First-principles data

compound & space group & case & theory & remark & result \\
\hline
monoclinic Al2 In3 P5 & C2/m, no. 12 & - & DFT (r2SCAN) & - & density of states within about 0.2 eV of the Fermi level 0.402 states/eV per atom \\
Hf3Al & Pm-3n & - & SG4 & - & bulk modulus 115 GPa \\
C10H8N6 & P21 & at 1 GPa & r²SCAN+D3(BJ) & - & electron effective mass 5.29 m_e \\
Co2Ni2SnGe & Pmc21 & - & DFT-PBEsol & - & magnetic moment 0.13 μB/atom \\
trigonal Al2 Cu3 Rh1 Ti2 & P3m1, no. 156 & - & DFT (r2SCAN) & - & formation energy -0.43 eV/atom \\
tetragonal Ge1 Rh4 Ti1 Zn2 & P4/mmm, no. 123 & +2% (001) biaxial strain, out-of-plane dimension fixed & WC & - & computed band gap 0.00 eV \\
orthorhombic Co3 Ni1 Si4 Yb2 & C222, no. 21 & - & PET-OMat-S (machine-learned potential) & - & formation energy -0.82 eV/atom \\
monoclinic C6H6S6 & P2_1/c, no. 14 & under an applied pressure of 1.5 GPa & rVV10 & - & computed band gap 2.06 eV \\
IrNi5 & P-62m & - & DFT-PBEsol & - & density of states within about 0.2 eV of the Fermi level 1.608 states/eV per atom; spin polarisation near the Fermi level -52.80 %; largest spin moment on one atom 0.694 μB \\
rhombohedral Cl6 Cs3 Rh1 & R-3, no. 148 & - & GAM & doubtful & hole mass (harmonic mean over directions) 6.468 m_e \\
tetragonal Cu5 Mn1 Sb1 & P4/mmm, no. 123 & - & OFR2 & doubtful: it includes the strain energy of another functional's geometry & formation energy 0.13 eV/atom \\
tetragonal Ag1 Pd2 Zn1 & P4/mmm, no. 123 & relaxed from P4/mmm & PET-MAD-S 1.6 (machine-learned potential) & - & elastic Debye temperature 273.8 K \\